First-principles data

MgV2O4 (P1, no. 1) / r2SCAN+U / slope of Eg versus pressure -11.6 meV/GPa / theoretical dE_g/d ln V 2.06 eV / theoretical direct-gap volume deformation potential aV 1.88 eV / d ln M/d ln V 0.23 / modulus of hydrostatic compression 178 GPa
Ba6Fe8S15 (I4/m, no. 87) / DFT-r2SCAN / slope of Eg versus pressure -2.8 meV/GPa / theoretical dE_g/d ln V 0.13 eV / theoretical direct-gap volume deformation potential aV 0.02 eV / d ln M/d ln V 0.13 / modulus of hydrostatic compression 46.1 GPa
heidornite (Na2Ca3B5O8(SO4)2(OH)2Cl) / DFT-r2SCAN / slope of Eg versus pressure 89.9 meV/GPa / theoretical dE_g/d ln V -5.07 eV / theoretical direct-gap volume deformation potential aV -5.03 eV / modulus of hydrostatic compression 56.4 GPa
Ba2Sr2Bi2Se (I4/mmm) / r2SCAN+rVV10 / slope of Eg versus pressure -42.0 meV/GPa / theoretical dE_g/d ln V 1.32 eV / modulus of hydrostatic compression 31.3 GPa